derived from AMSET without the carriers' screening of phonons (r2SCAN's bands fitted to HSE06's, with spin-orbit coupling), and from the phonons' Boltzmann equation (r2SCAN) run on SnBaS3 (Pnma), temperature: 300 finished: p-type zT_max at 900 K with κ_lat extrapolated from 300 K = 0.38
derived from AMSET without the carriers' screening of phonons (r2SCAN's bands fitted to HSE06's, with spin-orbit coupling), and from the phonons' Boltzmann equation (r2SCAN) run on AlAuZr (F-43m), temperature: 300 finished: p-type zT_max at 900 K with κ_lat extrapolated from 300 K = 0.67
derived from AMSET without the carriers' screening of phonons (r2SCAN's bands fitted to HSE06's, with spin-orbit coupling), and from the phonons' Boltzmann equation (r2SCAN) run on PaCoGe (F-43m), temperature: 900, bands: hse06, carriers: holes, doping: 19 finished: p-type zT_max at 900 K with κ_lat extrapolated from 300 K = 2.04
derived from AMSET without the carriers' screening of phonons (r2SCAN's bands fitted to HSE06's, with spin-orbit coupling), and from the phonons' Boltzmann equation (r2SCAN) run on 6H-SiC (P63mc) finished: p-type zT_max at 900 K with κ_lat extrapolated from 300 K = 0.020
derived from AMSET without the carriers' screening of phonons (r2SCAN's bands fitted to HSE06's, with spin-orbit coupling), and from the phonons' Boltzmann equation (r2SCAN) run on Si2C (P42/ncm), temperature: 300 finished: p-type zT_max at 900 K with κ_lat extrapolated from 300 K = 0.050
derived from AMSET without the carriers' screening of phonons (r2SCAN's bands fitted to HSE06's, with spin-orbit coupling), and from the phonons' Boltzmann equation (r2SCAN) run on Au3CsS2 (P-3m1), temperature: 900, bands: hse06, carriers: holes, doping: 19 finished: p-type zT_max at 900 K with κ_lat extrapolated from 300 K = 1.38
derived from AMSET without the carriers' screening of phonons (r2SCAN's bands fitted to HSE06's, with spin-orbit coupling), and from the phonons' Boltzmann equation (r2SCAN) run on Al3GaAs4 (P-43m) finished: p-type zT_max at 900 K with κ_lat extrapolated from 300 K = 0.25